Calculated properties

Crystal  Symmetry  System  Functional  Result  lab value
h-zirconium ruthenium phosphide  -  (10-10) facet, t_film = 11.1 Å  r2SCAN meta-GGA  theoretical band gap 0.00 eV  bulk ZrRuP (hexagonal ZrRuSi type (ordered Fe2P), P-62m): band gap = 0 eV (a metal, no gap)
VSnSe4  C2/m  sheet, 2-layer stack  PBE+D3(BJ)  work function Φ 5.40 eV  -